Simulation summary

According to r2SCAN + T-matrix and Boltzmann transport, Y on a lattice site in C (Fd-3m, no. 227) (uncharged, spin moment 1 μ_B per defect, 1e20 defects per cm³) (remark: this method missed its lab check; leaves out scattering by the defect's spin or reorientation; rough, as a distortion around the defect is nearly unstable) has an average inverse phonon lifetime due to defects at 4 THz of 650 ns⁻¹, an average inverse phonon lifetime due to defects at 6 THz of 430 ns⁻¹, an average inverse phonon lifetime due to defects at 8 THz of 56 ns⁻¹, an average inverse phonon lifetime due to defects at 12 THz of 100 ns⁻¹, an average inverse phonon lifetime due to defects at 16 THz of 180 ns⁻¹ and an average inverse phonon lifetime due to defects at 24 THz of 150 ns⁻¹.